{"compound": "the reaction Ru(Me-amd)2(CO)2* → Ru(Me-amd)(CO)2* + Me-amd* on Ru(0001) precovered with 12.6 Si per nm²", "system": "1.59 nm² cell, Me-amd: N,N'-dimethylacetamidinate", "method": "harmonic transition-state theory on RPBE//rev-vdW-DF2", "remark": "the layer has a lower arrangement that the search missed; the surface itself rearranges; the search may have missed a lower arrangement of the layer; the path may rise further; only an estimate, as no saddle converged; may be too fast, as any rise to the separated fragments isn't counted", "base-10 logarithm of the reactive sticking coefficient at 300 °C": -11.1}